Simulation summary

Task: estimate the HSE06 with spin–orbit coupling result for holes in Sc2Ir5SiB2 (P4/mbm).
Answer: thermoelectric power at 900 K and a carrier density of 1e+18 cm⁻³ -44 uV/K, thermoelectric power at 900 K and a carrier density of 1e+19 cm⁻³ -44 uV/K, thermoelectric power at 900 K and a carrier density of 1e+20 cm⁻³ -45 uV/K and thermoelectric power at 900 K and a carrier density of 1e+21 cm⁻³ -52 uV/K

Task: estimate the HSE06 with spin–orbit coupling result for conduction electrons in InMgF5 (#15).
Answer: thermoelectric power at 900 K and a carrier density of 1e+18 cm⁻³ -565 uV/K, thermoelectric power at 900 K and a carrier density of 1e+19 cm⁻³ -368 uV/K and thermoelectric power at 900 K and a carrier density of 1e+20 cm⁻³ -181 uV/K

Q: What does r²SCAN with spin–orbit coupling give for electrons in Ag2CuPSe4 (I-4) (remark: The undoped crystal's own electrons and holes change the coefficient by 10 μV/K or more up to 10¹⁸ per cm³ at 900 K, and the second set's often at heavier doping and lower temperature too. Those values hang on the gap, and on giving electrons and holes the same relaxation time. r2SCAN usually makes a gap too narrow. HSE06 gives these bands a gap of 1.22 eV)?
A: The thermoelectric power at 900 K and a carrier density of 1e+18 cm⁻³ is -246 uV/K, the thermoelectric power at 900 K and a carrier density of 1e+19 cm⁻³ is -208 uV/K and the thermoelectric power at 900 K and a carrier density of 1e+20 cm⁻³ is -126 uV/K.

Task: estimate the r²SCAN with spin–orbit coupling result for hole carriers in CuBiO2 (#11) (remark: The undoped crystal's own electrons and holes change the coefficient by 10 μV/K or more up to 10¹⁹ per cm³ at 900 K, and the second set's often at heavier doping and lower temperature too. Those values, of which some even have their sign reversed, hang on the gap, and on giving electrons and holes the same relaxation time. r2SCAN usually makes a gap too narrow. HSE06 gives these bands a gap of 1.75 eV).
Answer: thermoelectric power at 900 K and a carrier density of 1e+18 cm⁻³ -3 uV/K, thermoelectric power at 900 K and a carrier density of 1e+19 cm⁻³ 590 uV/K, thermoelectric power at 900 K and a carrier density of 1e+20 cm⁻³ 420 uV/K and thermoelectric power at 900 K and a carrier density of 1e+21 cm⁻³ 226 uV/K

Task: estimate the HSE06 with spin–orbit coupling result for hole carriers in wolframite-type VInO4.
Answer: thermoelectric power at 900 K and a carrier density of 1e+18 cm⁻³ 784 uV/K, thermoelectric power at 900 K and a carrier density of 1e+19 cm⁻³ 586 uV/K, thermoelectric power at 900 K and a carrier density of 1e+20 cm⁻³ 388 uV/K and thermoelectric power at 900 K and a carrier density of 1e+21 cm⁻³ 198 uV/K

Q: What does r²SCAN with spin–orbit coupling give for hole carriers in ScYLa2O6 (#14)?
A: The thermoelectric power at 900 K and a carrier density of 1e+18 cm⁻³ is 846 uV/K, the thermoelectric power at 900 K and a carrier density of 1e+19 cm⁻³ is 647 uV/K, the thermoelectric power at 900 K and a carrier density of 1e+20 cm⁻³ is 449 uV/K and the thermoelectric power at 900 K and a carrier density of 1e+21 cm⁻³ is 252 uV/K.

Q: What does HSE06 with spin–orbit coupling give for conduction electrons in Ba5P4 (#64)?
A: The thermoelectric power at 900 K and a carrier density of 1e+18 cm⁻³ is -777 uV/K, the thermoelectric power at 900 K and a carrier density of 1e+19 cm⁻³ is -585 uV/K, the thermoelectric power at 900 K and a carrier density of 1e+20 cm⁻³ is -386 uV/K and the thermoelectric power at 900 K and a carrier density of 1e+21 cm⁻³ is -185 uV/K.

Q: What does HSE06 with spin–orbit coupling give for holes in Cd4SeS3 (Pmn21)?
A: The thermoelectric power at 900 K and a carrier density of 1e+18 cm⁻³ is 710 uV/K, the thermoelectric power at 900 K and a carrier density of 1e+19 cm⁻³ is 512 uV/K, the thermoelectric power at 900 K and a carrier density of 1e+20 cm⁻³ is 317 uV/K and the thermoelectric power at 900 K and a carrier density of 1e+21 cm⁻³ is 143 uV/K.

Task: estimate the r²SCAN with spin–orbit coupling result for electrons in HgCdSe2 (Pmn21) (remark: The undoped crystal's own electrons and holes change the coefficient by 10 μV/K or more up to 10¹⁸ per cm³ at 600 K and up to 10¹⁹ at 900 K, and the second set's often at heavier doping and lower temperature too. Those values hang on the gap, and on giving electrons and holes the same relaxation time. r2SCAN usually makes a gap too narrow. HSE06 gives these bands a gap of 0.56 eV).
Answer: thermoelectric power at 900 K and a carrier density of 1e+18 cm⁻³ -109 uV/K and thermoelectric power at 900 K and a carrier density of 1e+19 cm⁻³ -108 uV/K

Task: estimate the HSE06 with spin–orbit coupling result for electrons in MgZnS2 (Cm).
Answer: thermoelectric power at 900 K and a carrier density of 1e+18 cm⁻³ -454 uV/K, thermoelectric power at 900 K and a carrier density of 1e+19 cm⁻³ -260 uV/K and thermoelectric power at 900 K and a carrier density of 1e+20 cm⁻³ -101 uV/K

Task: estimate the HSE06 with spin–orbit coupling result for conduction electrons in BiZnBa2Sb (#36).
Answer: thermoelectric power at 900 K and a carrier density of 1e+18 cm⁻³ -74 uV/K, thermoelectric power at 900 K and a carrier density of 1e+19 cm⁻³ -209 uV/K and thermoelectric power at 900 K and a carrier density of 1e+20 cm⁻³ -155 uV/K

Q: What does r²SCAN with spin–orbit coupling give for conduction electrons in TiBi12O20 (#197)?
A: The thermoelectric power at 900 K and a carrier density of 1e+18 cm⁻³ is -680 uV/K, the thermoelectric power at 900 K and a carrier density of 1e+19 cm⁻³ is -482 uV/K, the thermoelectric power at 900 K and a carrier density of 1e+20 cm⁻³ is -286 uV/K and the thermoelectric power at 900 K and a carrier density of 1e+21 cm⁻³ is -102 uV/K.

Task: estimate the r²SCAN with spin–orbit coupling result for hole carriers in Al5Mo (#182) (remark: The undoped crystal's own electrons and holes change the coefficient by 10 μV/K or more up to 10²¹ per cm³ at 300 K, up to 10²¹ at 600 K and up to 10²¹ at 900 K, and the second set's often at heavier doping and lower temperature too. Those values, of which some even have their sign reversed, hang on the overlap, and on giving electrons and holes the same relaxation time. HSE06 gives these bands no gap).
Answer: thermoelectric power at 900 K and a carrier density of 1e+18 cm⁻³ -2 uV/K, thermoelectric power at 900 K and a carrier density of 1e+19 cm⁻³ -2 uV/K, thermoelectric power at 900 K and a carrier density of 1e+20 cm⁻³ -2 uV/K and thermoelectric power at 900 K and a carrier density of 1e+21 cm⁻³ -4 uV/K

Task: estimate the HSE06 with spin–orbit coupling result for conduction electrons in Sn4Sr4O11 (#6).
Answer: thermoelectric power at 900 K and a carrier density of 1e+18 cm⁻³ -314 uV/K, thermoelectric power at 900 K and a carrier density of 1e+19 cm⁻³ -306 uV/K and thermoelectric power at 900 K and a carrier density of 1e+20 cm⁻³ -136 uV/K

Task: estimate the r²SCAN with spin–orbit coupling result for conduction electrons in InF3 (#167).
Answer: thermoelectric power at 900 K and a carrier density of 1e+18 cm⁻³ -548 uV/K, thermoelectric power at 900 K and a carrier density of 1e+19 cm⁻³ -351 uV/K and thermoelectric power at 900 K and a carrier density of 1e+20 cm⁻³ -167 uV/K

Task: estimate the r²SCAN with spin–orbit coupling result for hole carriers in Na2C6O4Br2·4H2O (#2).
Answer: thermoelectric power at 900 K and a carrier density of 1e+18 cm⁻³ 740 uV/K, thermoelectric power at 900 K and a carrier density of 1e+19 cm⁻³ 543 uV/K, thermoelectric power at 900 K and a carrier density of 1e+20 cm⁻³ 344 uV/K and thermoelectric power at 900 K and a carrier density of 1e+21 cm⁻³ 138 uV/K

Q: What does HSE06 with spin–orbit coupling give for hole carriers in Rb2PO3F (#62) (remark: The holes are so heavy that they may hop rather than move in bands, which the calculation assumes)?
A: The thermoelectric power at 900 K and a carrier density of 1e+18 cm⁻³ is 794 uV/K, the thermoelectric power at 900 K and a carrier density of 1e+19 cm⁻³ is 595 uV/K, the thermoelectric power at 900 K and a carrier density of 1e+20 cm⁻³ is 396 uV/K and the thermoelectric power at 900 K and a carrier density of 1e+21 cm⁻³ is 195 uV/K.

Task: estimate the r²SCAN with spin–orbit coupling result for electrons in Ba3ZnO4 (R-3c).
Answer: thermoelectric power at 900 K and a carrier density of 1e+18 cm⁻³ -684 uV/K, thermoelectric power at 900 K and a carrier density of 1e+19 cm⁻³ -485 uV/K, thermoelectric power at 900 K and a carrier density of 1e+20 cm⁻³ -289 uV/K and thermoelectric power at 900 K and a carrier density of 1e+21 cm⁻³ -106 uV/K

Q: What does r²SCAN with spin–orbit coupling give for holes in Mg6HfS8 (Fm-3m)?
A: The thermoelectric power at 900 K and a carrier density of 1e+18 cm⁻³ is 770 uV/K, the thermoelectric power at 900 K and a carrier density of 1e+19 cm⁻³ is 572 uV/K, the thermoelectric power at 900 K and a carrier density of 1e+20 cm⁻³ is 375 uV/K and the thermoelectric power at 900 K and a carrier density of 1e+21 cm⁻³ is 185 uV/K.

Q: What does r²SCAN with spin–orbit coupling give for conduction electrons in Ca2BaS3 (#164)?
A: The thermoelectric power at 900 K and a carrier density of 1e+18 cm⁻³ is -648 uV/K, the thermoelectric power at 900 K and a carrier density of 1e+19 cm⁻³ is -450 uV/K, the thermoelectric power at 900 K and a carrier density of 1e+20 cm⁻³ is -256 uV/K and the thermoelectric power at 900 K and a carrier density of 1e+21 cm⁻³ is -91 uV/K.

Task: estimate the HSE06 with spin–orbit coupling result for conduction electrons in TiBa2Se3S (#71).
Answer: thermoelectric power at 900 K and a carrier density of 1e+18 cm⁻³ -129 uV/K, thermoelectric power at 900 K and a carrier density of 1e+19 cm⁻³ -185 uV/K and thermoelectric power at 900 K and a carrier density of 1e+20 cm⁻³ -132 uV/K

Q: What does r²SCAN with spin–orbit coupling give for hole carriers in Nb2CuSrO6F (#119) (remark: The undoped crystal's own electrons and holes change the coefficient by 10 μV/K or more up to 10²⁰ per cm³ at 300 K, up to 10²¹ at 600 K and up to 10²¹ at 900 K, and the second set's often at heavier doping and lower temperature too. Those values, of which some even have their sign reversed, hang on the gap, and on giving electrons and holes the same relaxation time. r2SCAN usually makes a gap too narrow. HSE06 gives these bands a gap of 1.28 eV; The holes are so heavy that they may hop rather than move in bands, which the calculation assumes)?
A: The thermoelectric power at 900 K and a carrier density of 1e+18 cm⁻³ is -165 uV/K, the thermoelectric power at 900 K and a carrier density of 1e+19 cm⁻³ is -166 uV/K, the thermoelectric power at 900 K and a carrier density of 1e+20 cm⁻³ is -170 uV/K and the thermoelectric power at 900 K and a carrier density of 1e+21 cm⁻³ is -68 uV/K.

Q: What does r²SCAN with spin–orbit coupling give for hole carriers in HfSrGeO5 (#15)?
A: The thermoelectric power at 900 K and a carrier density of 1e+18 cm⁻³ is 772 uV/K, the thermoelectric power at 900 K and a carrier density of 1e+19 cm⁻³ is 574 uV/K, the thermoelectric power at 900 K and a carrier density of 1e+20 cm⁻³ is 375 uV/K and the thermoelectric power at 900 K and a carrier density of 1e+21 cm⁻³ is 177 uV/K.

Q: What does HSE06 with spin–orbit coupling give for conduction electrons in RbH2PO2 (#62)?
A: The thermoelectric power at 900 K and a carrier density of 1e+18 cm⁻³ is -726 uV/K, the thermoelectric power at 900 K and a carrier density of 1e+19 cm⁻³ is -528 uV/K, the thermoelectric power at 900 K and a carrier density of 1e+20 cm⁻³ is -331 uV/K and the thermoelectric power at 900 K and a carrier density of 1e+21 cm⁻³ is -146 uV/K.

Task: estimate the r²SCAN with spin–orbit coupling result for electrons in Ca2GeSe3 (Immm).
Answer: thermoelectric power at 900 K and a carrier density of 1e+18 cm⁻³ -629 uV/K, thermoelectric power at 900 K and a carrier density of 1e+19 cm⁻³ -431 uV/K, thermoelectric power at 900 K and a carrier density of 1e+20 cm⁻³ -237 uV/K and thermoelectric power at 900 K and a carrier density of 1e+21 cm⁻³ -77 uV/K

Q: What does r²SCAN with spin–orbit coupling give for hole carriers in CuBSeS (#24)?
A: The thermoelectric power at 900 K and a carrier density of 1e+18 cm⁻³ is 776 uV/K, the thermoelectric power at 900 K and a carrier density of 1e+19 cm⁻³ is 578 uV/K, the thermoelectric power at 900 K and a carrier density of 1e+20 cm⁻³ is 382 uV/K and the thermoelectric power at 900 K and a carrier density of 1e+21 cm⁻³ is 196 uV/K.

Task: estimate the r²SCAN with spin–orbit coupling result for holes in La6MoO12 (R-3) (remark: The holes are so heavy that they may hop rather than move in bands, which the calculation assumes).
Answer: thermoelectric power at 900 K and a carrier density of 1e+18 cm⁻³ 852 uV/K, thermoelectric power at 900 K and a carrier density of 1e+19 cm⁻³ 654 uV/K, thermoelectric power at 900 K and a carrier density of 1e+20 cm⁻³ 455 uV/K and thermoelectric power at 900 K and a carrier density of 1e+21 cm⁻³ 255 uV/K

Q: What does HSE06 with spin–orbit coupling give for hole carriers in SnMgAg2Se4 (#121)?
A: The thermoelectric power at 900 K and a carrier density of 1e+18 cm⁻³ is 665 uV/K, the thermoelectric power at 900 K and a carrier density of 1e+19 cm⁻³ is 514 uV/K, the thermoelectric power at 900 K and a carrier density of 1e+20 cm⁻³ is 322 uV/K and the thermoelectric power at 900 K and a carrier density of 1e+21 cm⁻³ is 160 uV/K.

Task: estimate the r²SCAN with spin–orbit coupling result for electrons in x-Ca2SiO4 (P21/c).
Answer: thermoelectric power at 900 K and a carrier density of 1e+18 cm⁻³ -553 uV/K, thermoelectric power at 900 K and a carrier density of 1e+19 cm⁻³ -356 uV/K and thermoelectric power at 900 K and a carrier density of 1e+20 cm⁻³ -171 uV/K

Q: What does HSE06 with spin–orbit coupling give for holes in Zn4Se3S (R3m)?
A: The thermoelectric power at 900 K and a carrier density of 1e+18 cm⁻³ is 628 uV/K, the thermoelectric power at 900 K and a carrier density of 1e+19 cm⁻³ is 431 uV/K, the thermoelectric power at 900 K and a carrier density of 1e+20 cm⁻³ is 245 uV/K and the thermoelectric power at 900 K and a carrier density of 1e+21 cm⁻³ is 112 uV/K.

Task: estimate the r²SCAN with spin–orbit coupling result for conduction electrons in V3InO9 (#15).
Answer: thermoelectric power at 900 K and a carrier density of 1e+18 cm⁻³ -764 uV/K, thermoelectric power at 900 K and a carrier density of 1e+19 cm⁻³ -566 uV/K, thermoelectric power at 900 K and a carrier density of 1e+20 cm⁻³ -368 uV/K and thermoelectric power at 900 K and a carrier density of 1e+21 cm⁻³ -169 uV/K

Task: estimate the r²SCAN with spin–orbit coupling result for hole carriers in cubic TiSrO3.
Answer: thermoelectric power at 900 K and a carrier density of 1e+18 cm⁻³ 845 uV/K, thermoelectric power at 900 K and a carrier density of 1e+19 cm⁻³ 647 uV/K, thermoelectric power at 900 K and a carrier density of 1e+20 cm⁻³ 449 uV/K and thermoelectric power at 900 K and a carrier density of 1e+21 cm⁻³ 252 uV/K